Hf2Se3 (P21/m), neutral Hf vacancy (site 1 of 2), 30-atom cell, Se-rich | PET-MAD-S 1.6+D3(BJ) (machine-learned potential) | E_form: -1.69 eV
Sn4Fe3 (C2/m), neutral Sn(i) center, 28-atom supercell, Fe-rich conditions | DFT-r2SCAN (remark: doubtful: it includes the strain energy of another functional's geometry) | E_form: 2.78 eV
Ta3CrTi2C6 (C2/m), neutral V(Ta) center (site 1 of 2), 24 atoms per supercell, pure elements as reference | DFT-r2SCAN (remark: doubtful: it includes the strain energy of another functional's geometry) | E_form: 5.96 eV
Pd4Hf3Mg (P4/mmm), neutral V(Mg) center, 32 atoms per supercell, pure elements as reference | DFT-r2SCAN | E_form: 1.93 eV
Al2CuPd (P4/mmm), neutral Cu(Al) center, 32 atoms per supercell, pure elements as reference | DFT-PBEsol (remark: doubtful) | E_form: 0.41 eV
Mo6Nb5Ti (Immm), neutral Ti(Mo) center (next to 7 Nb and 1 Ti), 24 atoms per supercell, pure elements as reference | OFR2 (remark: doubtful: it includes the strain energy of another functional's geometry) | E_form: 0.15 eV
AuSe6Br2 (P-1), neutral Au(i) center, 27 atoms per supercell, pure elements as reference | HSE06+D3(BJ) (remark: doubtful: it includes the strain energy of another functional's geometry) | E_form: 0.59 eV
Sn3PdBa3 (P-1), neutral H(i) center, 28 atoms per supercell, pure elements as reference | vdW-DF2 (remark: doubtful: it includes the strain energy of another functional's geometry) | E_form: -0.38 eV
AcYTl2Se4 (P2/m), neutral Y-on-Tl antisite (site 1 of 2), 32-atom cell, from the pure elements | MACE-MPA-0 (machine-learned potential) | E_form: -1.33 eV
InNaGe2O6 (C2/c), neutral Na(In) center, 40 atoms per supercell, pure elements as reference | DFT-HSE06 | E_form: 4.88 eV
Ga3Zn4CuLa2 (P-4m2), neutral V(Ga) center (4-fold site), 30 atoms per supercell, pure elements as reference | DFT-HSE06 (remark: doubtful: it includes the strain energy of another functional's geometry) | E_form: 1.66 eV
AgAuHf (P4/nmm), neutral V(Ag) center, 24 atoms per supercell, pure elements as reference | DFT-r2SCAN | E_form: 0.76 eV
Ca3Au2Ga7 (C2/m), neutral Ca interstitial, 36-atom cell, from the pure elements | DFT-r2SCAN | E_form: 1.49 eV
Y2Sc2O (P4/mmm), neutral Sc vacancy (14-fold site), 30-atom cell, from the pure elements | DFT-HSE06 (remark: doubtful: it includes the strain energy of another functional's geometry) | E_form: 2.91 eV
SnTiHf2S8 (P3m1), neutral Ti(Hf) center (site 1 of 2), 36 atoms per supercell, pure elements as reference | PET-OMat-S+D3(BJ) (machine-learned potential) | E_form: 1.03 eV
WHfSi (Pnma), neutral V(Si) center, 24 atoms per supercell, pure elements as reference | r²SCAN+SOC (remark: doubtful: it includes the strain energy of another functional's geometry) | E_form: 3.91 eV